When tetragonal SrRhGa (#129) (+0.75% biaxial strain in the (001) plane) is calculated with HSE06, the D(E) averaged from about 0.2 eV below to about 0.2 eV above E_F is 0.151 states/eV per atom, the elastic strain energy is 1.036 meV per atom and the avg. in-plane stress (+ = tension) is 1.041 GPa.
We ran PBEsol on AgLaZnIn2 (I4mm) and found that its heat of formation is -0.39 eV/atom.
We ran HSE06 on tetragonal ordered KCsS₀.₅Se₀.₅ (#99) and found that its calculated E_g is 2.62 eV.
We ran PBEsol on cubic LaYInZn (#216) and found that its average volume per atom is 25.9 A^3/atom.
We ran PET-MAD-S 1.6 (machine-learned potential) on NbTiSi (I4/mmm) and found that its C44 is 86.24 GPa, its Poisson's ratio from the Hill-averaged bulk and shear moduli is 0.271, its v_L (polycrystal) is 6.809 km/s, its transverse wave speed c_T in a polycrystalline solid is 3.814 km/s and its θ_D from elastic constants is 504.9 K.
We ran SOGGA on tetragonal TiCo₄Cu₃ (#139) and found that its heat of formation is 0.03 eV/atom.
We ran revPBE0 on cubic Na₂RuZnC₆N₆ (#225) and found that its calculated minimum direct band gap is 5.131 eV.
When cubic W₃Ta (#223) is calculated with r²SCAN, the electron-phonon resistivity at 300 K is 43.7 micro-ohm cm.